crystal & space group & system & theory & remark & result \\
\hline
ε-Au₃In & - & a < b setting & LAK & not checked against measurements & ballistic conductance per area (across the (111) plane) 0.807 ×10¹⁵ S/m²; ballistic conductance per area (mean over all planes) 0.803 ×10¹⁵ S/m² \\
antiperovskite La₃AlN & - & DFT-r2SCAN optimised crystal structure & r²SCAN + spin-orbit coupling & without dispersion, so weakly bound layers or chains may lie too far apart & ballistic conductance per area (across the (001) plane) 0.313 ×10¹⁵ S/m²; ballistic conductance per area (across the (110) plane) 0.327 ×10¹⁵ S/m²; ballistic conductance per area (across the (111) plane) 0.336 ×10¹⁵ S/m² \\
YCo₂Si₂ & I4/mmm, no. 139 & DFT-r2SCAN optimised crystal structure & r2SCAN & - & ballistic conductance per area (across the (001) plane) 0.594 ×10¹⁵ S/m²; ballistic conductance per area (across the (100) plane) 0.437 ×10¹⁵ S/m²; ballistic conductance per area (across the (110) plane) 0.426 ×10¹⁵ S/m²; ballistic conductance per area (across the (101) plane) 0.470 ×10¹⁵ S/m²; ballistic conductance per area (across the (111) plane) 0.451 ×10¹⁵ S/m² \\
B19 MoIr & - & at the r2SCAN equilibrium geometry, lattice constants ordered b < a < c & r2SCAN & - & ballistic conductance per area (across the (001) plane) 0.895 ×10¹⁵ S/m²; ballistic conductance per area (across the (100) plane) 1.10 ×10¹⁵ S/m²; ballistic conductance per area (across the (010) plane) 1.14 ×10¹⁵ S/m²; ballistic conductance per area (across the (110) plane) 1.18 ×10¹⁵ S/m²; ballistic conductance per area (across the (101) plane) 1.05 ×10¹⁵ S/m²; ballistic conductance per area (across the (011) plane) 1.11 ×10¹⁵ S/m² \\
L12 Pt3Ag & Pm-3m & r2SCAN structure & r²SCAN + spin-orbit coupling & - & ballistic conductance per area (across the (001) plane) 0.985 ×10¹⁵ S/m²; ballistic conductance per area (across the (110) plane) 0.987 ×10¹⁵ S/m²; ballistic conductance per area (across the (111) plane) 0.972 ×10¹⁵ S/m² \\
Al & - & - & r²SCAN + spin-orbit coupling & not checked against measurements & ballistic conductance per area (across the (001) plane) 1.46 ×10¹⁵ S/m²; ballistic conductance per area (across the (110) plane) 1.37 ×10¹⁵ S/m²; ballistic conductance per area (across the (111) plane) 1.40 ×10¹⁵ S/m²; ballistic conductance per area (mean over all planes) 1.41 ×10¹⁵ S/m² \\
Ni3Sn & Pmmn & r2SCAN structure, axes a < c < b & PBEsol & - & ballistic conductance per area (across the (111) plane) 0.755 ×10¹⁵ S/m² \\
EuGe2-type CaSi₂ & - & DFT-r2SCAN optimised crystal structure & r2SCAN & - & ballistic conductance per area (across the (0001) plane) 0.144 ×10¹⁵ S/m²; ballistic conductance per area (across the (10-10) plane) 0.210 ×10¹⁵ S/m²; ballistic conductance per area (across the (11-20) plane) 0.209 ×10¹⁵ S/m²; ballistic conductance per area (across the (10-11) plane) 0.196 ×10¹⁵ S/m² \\
Sr₂Bi₃ & Pnna, no. 52 & structure relaxed with r2SCAN, axes chosen so that a > b > c & PBEsol & without dispersion, so weakly bound layers or chains may lie too far apart & ballistic conductance per area (across the (001) plane) 0.215 ×10¹⁵ S/m²; ballistic conductance per area (across the (100) plane) 0.0837 ×10¹⁵ S/m²; ballistic conductance per area (across the (010) plane) 0.230 ×10¹⁵ S/m²; ballistic conductance per area (across the (110) plane) 0.213 ×10¹⁵ S/m²; ballistic conductance per area (across the (101) plane) 0.202 ×10¹⁵ S/m²; ballistic conductance per area (across the (011) plane) 0.193 ×10¹⁵ S/m² \\
cubic ReO₃ & Pm3̄m, no. 221 & DFT-r2SCAN optimised crystal structure & PBEsol & - & ballistic conductance per area (across the (001) plane) 0.494 ×10¹⁵ S/m²; ballistic conductance per area (across the (110) plane) 0.587 ×10¹⁵ S/m²; ballistic conductance per area (across the (111) plane) 0.619 ×10¹⁵ S/m² \\
Zr₂InC MAX phase & - & DFT-r2SCAN optimised crystal structure & r2SCAN & - & ballistic conductance per area (across the (0001) plane) 0.134 ×10¹⁵ S/m²; ballistic conductance per area (across the (10-10) plane) 0.420 ×10¹⁵ S/m²; ballistic conductance per area (across the (11-20) plane) 0.398 ×10¹⁵ S/m²; ballistic conductance per area (across the (10-11) plane) 0.414 ×10¹⁵ S/m² \\
Ta₅GeB₂ & I4/mcm, no. 140 & DFT-r2SCAN optimised crystal structure & r²SCAN + spin-orbit coupling & - & ballistic conductance per area (across the (001) plane) 0.340 ×10¹⁵ S/m²; ballistic conductance per area (across the (100) plane) 0.382 ×10¹⁵ S/m²; ballistic conductance per area (across the (110) plane) 0.378 ×10¹⁵ S/m²; ballistic conductance per area (across the (101) plane) 0.372 ×10¹⁵ S/m²; ballistic conductance per area (across the (111) plane) 0.375 ×10¹⁵ S/m² \\
YB₁₂ & Fm3̄m, no. 225 & DFT-r2SCAN optimised crystal structure & PBEsol & - & ballistic conductance per area (across the (001) plane) 0.357 ×10¹⁵ S/m²; ballistic conductance per area (across the (110) plane) 0.408 ×10¹⁵ S/m²; ballistic conductance per area (across the (111) plane) 0.419 ×10¹⁵ S/m² \\
ScSn₂ & I4₁/amd, no. 141 & DFT-r2SCAN optimised crystal structure & HSE06 & - & ballistic conductance per area (across the (001) plane) 0.290 ×10¹⁵ S/m²; ballistic conductance per area (across the (100) plane) 0.534 ×10¹⁵ S/m²; ballistic conductance per area (across the (110) plane) 0.512 ×10¹⁵ S/m²; ballistic conductance per area (across the (101) plane) 0.531 ×10¹⁵ S/m²; ballistic conductance per area (across the (111) plane) 0.511 ×10¹⁵ S/m² \\
LaNiAsO & P4/nmm, no. 129 & DFT-r2SCAN optimised crystal structure & r2SCAN & - & ballistic conductance per area (across the (001) plane) 0.0349 ×10¹⁵ S/m²; ballistic conductance per area (across the (100) plane) 0.568 ×10¹⁵ S/m²; ballistic conductance per area (across the (110) plane) 0.535 ×10¹⁵ S/m²; ballistic conductance per area (across the (101) plane) 0.509 ×10¹⁵ S/m²; ballistic conductance per area (across the (111) plane) 0.506 ×10¹⁵ S/m² \\
Nb & - & DFT-r2SCAN optimised crystal structure & r²SCAN + spin-orbit coupling & - & ballistic conductance per area (across the (001) plane) 1.93 ×10¹⁵ S/m²; ballistic conductance per area (across the (110) plane) 1.87 ×10¹⁵ S/m²; ballistic conductance per area (across the (111) plane) 1.87 ×10¹⁵ S/m² \\